Simulation summary

cubic Y2O3, defect pair of Si substituting for Y and F substituting for O (Si_Y–F_O), charge 0, C1 symmetry / RPBE at r²SCAN's lattice / average distance between the defect Si atom and 3 neighboring O atoms 1.716 angstrom / average distance between the defect F atom and 2 neighboring Y atoms 2.279 angstrom
hexagonal La2O3, defect pair of an O-site vacancy and Si substituting for La (V_O–Si_La), charge +1, at a 4-fold site of O, C1 but nearly Cs symmetry / RPBE at r²SCAN's lattice / average distance between the defect Si atom and 3 neighboring O atoms 1.740 angstrom